Computed values

- GaAl2P3 [P3m1]: LDA lowest optical phonon at the zone centre (negative if imaginary) 81.27 cm⁻¹, mean electronic relative permittivity 9.074
- Na2RbBiI6 [Fm-3m]: GGA-PBEsol lowest optical phonon at the zone centre (negative if imaginary) -77.03 cm⁻¹
- Cd2Hg6S7Se [Cm]: PET-OMAD-S (machine-learned potential) lowest optical phonon at the zone centre (negative if imaginary) 15.08 cm⁻¹
- HfTi2MoO8 [Cmmm]: CHGNet 0.3.0 (machine-learned potential) lowest optical phonon at the zone centre (negative if imaginary) -151.7 cm⁻¹
- α-PbO [P4/nmm], -1% biaxial strain in the (001) plane: PBE+D3(BJ) lowest optical phonon at the zone centre (negative if imaginary) 81.72 cm⁻¹
- ZrTi2N3 [I4/mmm], +2% biaxial strain in the (001) plane, other dimensions held: GGA-PBEsol lowest optical phonon at the zone centre (negative if imaginary) 184.7 cm⁻¹
- half-Heusler HfNiSi: MACE-MPA-0 (machine-learned potential) lowest optical phonon at the zone centre (negative if imaginary) 205.7 cm⁻¹
- hcp Ag [P6_3/mmc], -1% uniaxial strain along [0001]: EAM (force field) lowest optical phonon at the zone centre (negative if imaginary) 67.51 cm⁻¹
- GaAlAsSb [P3m1]: GGA-PBE lowest optical phonon at the zone centre (negative if imaginary) 49.40 cm⁻¹
- Ca3F2Br4 [I4/mmm]: PET-MAD-S 1.6 (machine-learned potential) lowest optical phonon at the zone centre (negative if imaginary) -27.57 cm⁻¹
- CuAu-I ordered InGaAs2: GGA-PBE lowest optical phonon at the zone centre (negative if imaginary) 59.63 cm⁻¹
- AlB2N2Sb [Cm]: rVV10 lowest optical phonon at the zone centre (negative if imaginary) -95.52 cm⁻¹